First-principles data

crystal & case & theory & remark & result \\
\hline
a-InGaZnO (In:Ga:Zn = 2:1:3) & O vacancy holding one H (charge 0; as H on metal; the missing O was bonded to 1 In and 2 Zn; nearest metals Zn at 1.9 Å, In at 2.2 Å, Zn at 2.2 Å, In at 2.8 Å and Zn at 3.1 Å) & HSE06 on r2SCAN geometries & not checked against measurements; a learned potential made the glass; it may ionize in a larger cell; this form is never the stable one in HSE06 & standard deviation of the full EPR spectrum due to In, Ga and H hyperfine splittings 17.4 mT; square root of the second central moment of the full EPR spectrum due to In, Ga and H hyperfine interactions without the nucleus contributing most 15.1 mT; effective fraction of the ~160-atom cell over which the spin is delocalised (participation ratio) 0.033 \\
amorphous In-Ga-Zn oxide (In:Ga:Zn = 1:3:6) & O vacancy holding one H (charge 0; as H on metal; the missing O was bonded to 1 Ga and 3 Zn; nearest metals Zn at 1.5 Å, Zn at 1.9 Å, Zn at 2.3 Å, Ga at 2.5 Å and In at 3.6 Å) & r2SCAN meta-GGA & not checked against measurements; a learned potential made the glass; it may ionize in a larger cell; this form is never the stable one in HSE06 & standard deviation of the full EPR spectrum due to In, Ga and H hyperfine splittings 20.9 mT; square root of the second central moment of the full EPR spectrum due to In, Ga and H hyperfine interactions without the nucleus contributing most 5.6 mT; effective fraction of the ~150-atom cell over which the spin is delocalised (participation ratio) 0.056 \\
reduced-density amorphous InGaZnO4 (ρ = 5.53 g cm⁻³) & O vacancy with one H 2.1 Å away (charge 0; as H on metal; the missing O was bonded to 2 In and 1 Zn; the metals nearest to the vacant site are In at 2.1 Å, In at 2.1 Å, Zn at 2.4 Å, Zn at 3.6 Å and Zn at 3.6 Å) & r2SCAN meta-GGA & not checked against measurements; a learned potential made the glass; the structure isn't a minimum in HSE06; it may ionize in a larger cell; this form is never the stable one in HSE06 & standard deviation of the full EPR spectrum due to In, Ga and H hyperfine splittings 372.8 mT; square root of the second central moment of the full EPR spectrum due to In, Ga and H hyperfine interactions without the nucleus contributing most 146.9 mT; effective fraction of the ~170-atom cell over which the spin is delocalised (participation ratio) 0.052 \\
amorphous GaZnO_x (Ga/Zn = 2/1) & O vacancy (charge +1; the missing O was bonded to 2 Ga and 2 Zn; nearest metals Zn at 1.8 Å, Zn at 1.8 Å, Ga at 2.1 Å, Ga at 2.4 Å and Ga at 3.5 Å) & HSE06 on r2SCAN geometries & not checked against measurements; a learned potential made the glass; this form is never the stable one in HSE06 & standard deviation of the full EPR spectrum due to In, Ga and H hyperfine splittings 3.7 mT; square root of the second central moment of the full EPR spectrum due to In, Ga and H hyperfine interactions without the nucleus contributing most 3.0 mT; effective fraction of the ~170-atom cell over which the spin is delocalised (participation ratio) 0.044 \\
amorphous InZnO_x (In/Zn = 1/2) & O vacancy with one H 3.9 Å away (charge 0; as H on metal; the missing O was bonded to 1 In and 3 Zn; the metals nearest to the vacant site are In at 1.9 Å, Zn at 1.9 Å, In at 2.4 Å, In at 2.6 Å and Zn at 3.2 Å) & HSE06 on r2SCAN geometries & not checked against measurements; a learned potential made the glass; it may ionize in a larger cell; this form is never the stable one in HSE06 & standard deviation of the full EPR spectrum due to In, Ga and H hyperfine splittings 205.3 mT; square root of the second central moment of the full EPR spectrum due to In, Ga and H hyperfine interactions without the nucleus contributing most 7.2 mT; effective fraction of the ~160-atom cell over which the spin is delocalised (participation ratio) 0.061 \\
amorphous Ga2O3 & O vacancy holding one H (charge 0; as H on metal; the missing O was bonded to 3 Ga; nearest metals Ga at 1.7 Å, Ga at 2.5 Å, Ga at 2.7 Å, Ga at 3.2 Å and Ga at 3.7 Å) & LAK on r2SCAN geometries & not checked against measurements; a learned potential made the glass; this form is never the stable one in HSE06 & standard deviation of the full EPR spectrum due to In, Ga and H hyperfine splittings 199.0 mT; square root of the second central moment of the full EPR spectrum due to In, Ga and H hyperfine interactions without the nucleus contributing most 4.4 mT; effective fraction of the ~180-atom cell over which the spin is delocalised (participation ratio) 0.017 \\